DFT results

When antipolar orthorhombic (Pbca) Hf0.5Zr0.5O2 with Si on 6.25% of the cation sites (clamped to the polar phase's (111) plane at -1% biaxial strain, in its own lowest orientation, one quasi-random Hf15Zr15Si2O64 cell) is calculated with DFT-r2SCAN (remark: not checked against measurements), the minimum pseudocubic lattice parameter is 5.006 Å, the intermediate axis length of the pseudocubic unit cell is 5.053 Å and the maximum pseudocubic lattice parameter is 5.218 Å.

We ran HSE06 on r²SCAN+rVV10 geometries on an Y_Zr–V_O pair at the 180° domain wall lying in the (010) plane of the polar o-phase (Pca2₁) of ZrO2 (with the tetragonal pattern kept and the polar layers in register, charge +1, defect at (0, 0, 0) and (0.25, -0.25, -0.25) of the non-polar parent's cell, 3-fold O site, one defect per 54 Å² of wall) (remark: not checked against measurements; uncorrected for its images' field, which can attract the wall; the defect changes its form as the wall passes) and found that its magnitude of ΔE between the domains on either side of the wall is 0.037 eV.

When SiH2I(ads) → SiH2(ads) + I(ads) on Ni-terminated δ-Ni2Si(100) (axes b < a < c) is calculated with rev-vdW-DF2 (remark: not checked against measurements; a pose with a barely broken bond is lower), the ΔE_rxn (species adsorbed separately) is -0.23 eV.

When the gas-phase reaction Te(OEt)2 → Te(OH)(OEt) + C2H4 is calculated with transition-state theory on r²SCAN-D4//PBE0-D3(BJ) (remark: not checked against measurements), the base-10 logarithm of the high-pressure limiting rate constant (in s⁻¹) at 200 °C is -10.1, the base-10 logarithm of the high-pressure limiting rate constant (in s⁻¹) at 300 °C is -5.8 and the base-10 logarithm of the high-pressure limiting rate constant (in s⁻¹) at 400 °C is -2.7.

We ran DFT-r2SCAN on an O atom (bonded to 1 Ga and 3 Zn; 3.85 Å from the defect) at interstitial H (charge +1; as a hydroxyl; nearest metals Ga at 2.3 Å, Zn at 2.4 Å, Ga at 3.3 Å, Zn at 3.3 Å and Zn at 3.4 Å) in amorphous In-Ga-Zn-O (In:Ga:Zn = 1:3:2) (remark: such values missed their lab check; a learned potential made the glass; the sign means little, as η is near 1) and found that its nuclear quadrupole coupling constant C_Q of ¹⁷O is 1.96 MHz and its quadrupolar asymmetry parameter ηQ is 0.99.

When ZrCl4 on clean monoclinic HfO2(001) (coverage 0.95 per nm², intact) is calculated with r²SCAN+rVV10 (remark: partly dissociated, with a bond stretched by over 18%; the surface is metastable, as it has a lower form; a bond of the surface opens), the deformation energy of the substrate is 2.95 eV, the adsorbate preparation energy is 3.05 eV, the adsorbate-surface interaction energy E_int at the adsorbed geometry is -10.40 eV, the Ec^nl contribution to E_ads is -0.66 eV, the ΔZPVE upon adsorption is 0.05 eV and the highest adsorbate harmonic frequency is 419 cm-1.

We ran HSE06 on r²SCAN geometries on an O atom (bonded to 1 In and 2 Zn; 2.81 Å from the defect) at an O vacancy holding one H (charge -1; as H on metal; the missing O was bonded to 2 Ga and 1 Zn; nearest metals Zn at 1.7 Å, Ga at 1.7 Å, Ga at 2.9 Å, Ga at 3.5 Å and In at 3.8 Å) in a-InGaZnO4 at a low density of 4.75 g/cm³ (remark: such values missed their lab check; a learned potential made the glass; metals trap two of the electrons, and in HSE06 such forms are almost never as stable as charge +1) and found that its nuclear quadrupole coupling constant C_Q of ¹⁷O is 5.78 MHz.

We ran DFT-r2SCAN on an O vacancy in amorphous In-Ga-Zn oxide (In:Ga:Zn = 3:1:2) (168-atom sample no. 4) (remark: a learned potential made the glass; not checked against measurements; corrected for the glass's own relaxation) and found that its long-range migration barrier from the lowest-energy site, charge state +2 is 1.53 eV.